[HSE] m-zirconia, substitutional Nb impurity at the Zr site adjacent to a substitutional Y impurity at the Zr site (Nb_{Zr}–Y_{Zr}), charge +1, spin 1/2, about C1 symmetry, nucleus: Zr with 7 O at 2.07 to 2.19 Å, 2.19 Å from the atom with the most spin (remark: the isotropic part is numerically unsure by about 3 MHz; the isotropic part lacks core polarization): ⁹¹Zr principal hyperfine coupling constant of smallest magnitude = 9.25 MHz, intermediate-magnitude principal value of the ⁹¹Zr hyperfine tensor = 10.2 MHz, ⁹¹Zr hyperfine interaction tensor eigenvalue of greatest magnitude = 11.4 MHz
[HSE] HZO (space group Pc, #7), substitutional Co impurity at the Hf site (Co_{Hf}), polar orthorhombic phase, Hf and Zr in alternate (001) planes, charge -1, spin 2, about C1 symmetry, nucleus: Zr with 7 O at 2.00 to 2.29 Å, 3.54 Å from the atom with the most spin (remark: hardly checked against measurements for such a metal; the isotropic part is numerically unsure by about 3 MHz; the isotropic part lacks core polarization): ⁹¹Zr principal hyperfine coupling constant of smallest magnitude = -1.25 MHz, intermediate-magnitude principal value of the ⁹¹Zr hyperfine tensor = -1.71 MHz, ⁹¹Zr hyperfine interaction tensor eigenvalue of greatest magnitude = -2.66 MHz
[HSE] α-alumina (space group R-3c, #167), substitutional C impurity at the O site adjacent to a substitutional Zr impurity at the Al site (C_{O}–Zr_{Al}), charge 0, spin 1/2, about C1 symmetry, nucleus: Zr with 5 O at 2.00 to 2.18 Å and 1 C at 2.04 Å, part of the defect, 2.04 Å from the atom with the most spin (remark: the isotropic part is numerically unsure by about 3 MHz; the isotropic part lacks core polarization): ⁹¹Zr principal hyperfine coupling constant of smallest magnitude = -156 MHz, intermediate-magnitude principal value of the ⁹¹Zr hyperfine tensor = -158 MHz, ⁹¹Zr hyperfine interaction tensor eigenvalue of greatest magnitude = -229 MHz
[HSE] cubic yttrium oxide (space group Ia-3, #206), substitutional Zr impurity at the Y site adjacent to a vacant Y site (Zr_{Y}–Va_{Y}), charge -1, spin 1/2, on the Y site with 6 O at a mean 2.28 Å and the Y site with 6 O at a mean 2.28 Å, about C1 symmetry, nucleus: Zr with 6 O at 1.98 to 2.28 Å, part of the defect, 5.71 Å from the atom with the most spin (remark: this charge is never the stable one; the isotropic part is numerically unsure by about 3 MHz; the isotropic part lacks core polarization): ⁹¹Zr principal hyperfine coupling constant of smallest magnitude = 0.05 MHz, intermediate-magnitude principal value of the ⁹¹Zr hyperfine tensor = 0.06 MHz, ⁹¹Zr hyperfine interaction tensor eigenvalue of greatest magnitude = -0.07 MHz
[HSE] monoclinic HfO2 (space group P21/c), W on Hf's site next to Zr on Hf's site, charge +1, spin 1/2, about C1 symmetry, nucleus: Zr with 7 O at 2.04 to 2.29 Å, part of the defect, 3.45 Å from the atom with the most spin (remark: hardly checked against measurements for such a metal; the isotropic part is numerically unsure by about 3 MHz; the isotropic part lacks core polarization): ⁹¹Zr principal hyperfine coupling constant of smallest magnitude = -1.14 MHz, intermediate-magnitude principal value of the ⁹¹Zr hyperfine tensor = -1.57 MHz, ⁹¹Zr hyperfine interaction tensor eigenvalue of greatest magnitude = -2.01 MHz
[HSE] ZrSiO4 (space group I41/amd), F on O's site next to a vacancy of O, charge 0, spin 1/2, about Cs symmetry, nucleus: Zr with 6 O at 2.11 to 2.27 Å and 1 F at 2.28 Å, 3.07 Å from the atom with the most spin (remark: hardly checked against measurements for such a metal; this charge is never the stable one; much of the isotropic part may be the PAW potential's error; the isotropic part is numerically unsure by about 3 MHz; the orbital term is left out, and may be large; the isotropic part lacks core polarization): ⁹¹Zr principal hyperfine coupling constant of smallest magnitude = -36.6 MHz, intermediate-magnitude principal value of the ⁹¹Zr hyperfine tensor = -39.2 MHz, ⁹¹Zr hyperfine interaction tensor eigenvalue of greatest magnitude = -73.6 MHz